Computed values

## indium gallium telluride (InGa3Te4) [I422]
LDA results
remark: doubtful: the cell and its end members may not have kept one structure
mixing energy relative to InTe and GaTe in the I4/mcm structure: -19.24 meV/atom